Simulation summary

optB88-vdW//r2SCAN+rVV10 run on methylated amorphous SiO2 (a model of SiOCH), with 2.8 Si-CH3 and 1.4 OH per nm², reaction O-H* + Ru(acac)2(CO)2 → O-Ru(acac)(CO)2* + Hacac (Ru(acac)2(CO)2 = bis(acetylacetonato)dicarbonylruthenium), 1.45 nm² cell (remark: r2SCAN+rVV10 missed its lab check on barriers; one patch of a glass that a learned potential made; the slab may have a lower form) finished: E_a from the adsorbed state = 1.22 eV, apparent activation energy relative to the separated reactants = -0.14 eV
HSE06-D3(BJ)//r2SCAN+rVV10 run on H-terminated Si(100)-(2×1) (one H per dimer atom), etch step (*Si)2(*SiH)SiH + HCl(g) → (*Si)2SiHCl + *SiH2 (HCl breaking the Si-Si dimer bond; doped with As; As in place of a subsurface Si, two bonds from the site), supercell cross-section 1.18 nm² (remark: r2SCAN+rVV10 missed its lab check on barriers; a state is metallic, and so sensitive to the k-mesh; for very heavy doping, and the dopant's effect is uncertain by about 0.1 eV; its electronic state is in doubt) finished: energy barrier from the adsorbed reactants to the transition state = 1.30 eV, E_TS (relative to separated reactants) = 1.12 eV, reverse barrier = 1.92 eV, largest energy rise from any state to a later one on the reaction profile (overall barrier) = 1.30 eV